DFT results

## wurtzite AlN in P63mc, Mg on Al's site next to a vacancy of N, charge +1, spin 1/2, about Cs symmetry, nucleus: N with 4 Al at 1.85 to 1.91 Å, 1.85 Å from the atom with the most spin, mean of 2 alike
r²SCAN on HSE06 geometries results
remark: in a test radical the isotropic part was over 25% off the all-electron value
isotropic hyperfine parameter A_iso of ¹⁴N: 6.66 MHz
dipolar hyperfine coupling T of ¹⁴N (A∥ = A_iso + 2T): 1.87 MHz

## h-boron nitride in P6_3/mmc, hydrogen–carbon complex (H_i–C_B), at the measured lattice, charge +1, spin 1/2, about C3v symmetry, nucleus: N with 1 C at 1.43 Å and 2 B at 1.47 Å, 2.03 Å from the atom with the most spin, mean of 3 alike
r²SCAN on HSE06 geometries results
remark: this charge is never the stable one; in a test radical the isotropic part was over 25% off the all-electron value
isotropic hyperfine parameter A_iso of ¹⁴N: 13.5 MHz
dipolar hyperfine coupling T of ¹⁴N (A∥ = A_iso + 2T): 8.41 MHz